Simulation summary

When tetragonal In₄Se₃S₃ in I4₁md is calculated with HSE, the computed direct gap Eg^dir is 1.45 eV.
We ran HSE on rock-salt lead selenide and found that its computed direct gap Eg^dir is 0.75 eV and its computed band gap with SOC is 0.18 eV. In experiments on it, the smallest direct gap is 0.29 eV (rocksalt, 300 K, direct) and the band gap is 0.26 eV (NaCl type, at L).
When monoclinic Zn₂Cd₅Hg₂Te₃Se₆ in C2 is calculated with r2SCAN+rVV10, the computed direct gap Eg^dir is 0.55 eV.
We ran HSE on triclinic TiHf₅O₁₂ in P1 and found that its computed direct gap Eg^dir is 5.42 eV.
We ran r²SCAN on perovskite CaRhO3 in Pnma and found that its computed direct gap Eg^dir is 0.20 eV.
We ran HSE on hexagonal Sr₁₇O₁₈ in P-6m2 and found that its computed direct gap Eg^dir is 3.38 eV.
We ran HSE on rhombohedral CaTl₂Te₂ in R-3m and found that its computed direct gap Eg^dir is 1.66 eV and its computed band gap with SOC is 0.85 eV.
When monoclinic Al₂Zn₂Se₅ in P2₁ is calculated with HSE, the computed direct gap Eg^dir is 2.94 eV.